Computed values

formula, space group, case, functional, result
BeCdSn2P4, I-4, -, "PBEsol, with HSE06's band energies", n-type weighted mobility μ_n(m_d*/m_0)^(3/2) 240 cm2/V·s; mobility of electrons along the unique axis c of a uniaxial crystal 460 cm2/V·s
CaNiO2, R-3m, -, r2SCAN+U, shear modulus 88 GPa; Young's modulus E 223 GPa
NaSrTaWO6, P4mm, -, "r2SCAN, intrinsic part, bands filled at 300 K", "unconventional spin Hall conductivity (r²SCAN, spin polarisation along the spin flow) 62 ħ/e S/cm; spin-Hall conductivity (SHC) at the r²SCAN level -72 ħ/e S/cm"
Au3TaTe4, P-43m, "temperature: 300, bands: hse06, carriers: holes, doping: 19", perturbation theory (r2SCAN), ion-clamped dielectric constant passed to AMSET 9.6
Ni14O15, C2/m, -, r2SCAN meta-GGA, formation enthalpy -1.1 eV/atom
Rb7Na6Cu30Au14, P4/mmm, -, r2SCAN meta-GGA, density ρ 8.43 g/cm³; decomposition energy ΔE_d (compound minus competing phases) 68 meV per atom; E_coh per atom 3.19 eV/atom; density of states at the Fermi energy 0.24 per eV per atom
Ba3BiN, R-3m, temperature: 300, Boltzmann equation in r2SCAN+rVV10, "Tr(κ_L)/3 at room temperature from DFT (r2SCAN) and the Boltzmann transport equation 0.57 W/(m K); smallest eigenvalue of the κ_L tensor at room temperature (r2SCAN-BTE) 0.44 W/(m K); lattice thermal conductivity anisotropy ratio κ_max/κ_min at room temperature (BTE, r2SCAN) 1.95; r2SCAN BTE mode-averaged phonon linewidth normalized by frequency at room temperature 7.29 %; wave-like tunneling fraction of the lattice thermal conductivity at room temperature from the Boltzmann transport equation with r2SCAN 45.46 %"
NbW3C3N, Pmm2, -, r2SCAN meta-GGA, "minimum over directions of the r2SCAN phonon-limited resistivity ρ at room temperature 14.96 μΩ-cm; resistivity anisotropy ρ_max/ρ_min (r2SCAN) 1.40; phonon contribution to the resistivity at 77 K (Ziman formula, r2SCAN meta-GGA) 1.12 μΩ-cm; temperature coefficient of resistivity (TCR) due to electron-phonon scattering at room temperature, calculated with r2SCAN 0.509 % per K; Drude relaxation time at room temperature (r2SCAN) 42.7 fs; plasma energy ħω_p (r2SCAN) 2.62 eV"